compound; space group; case; theory; static dielectric constant ε_s (AMSET input); effective energy of the polar optical phonons [meV]
Ac1 As1; Fm-3m, #225; temperature: 300, bands: hse06, carriers: holes, doping: 19; phonons at Γ and the response to a field (r²SCAN); 39.4; 22
Ag2 Sn1 Te4 Tl2; Fmm2, #42; -; phonons at Γ and the response to a field (r²SCAN); 36.5; 7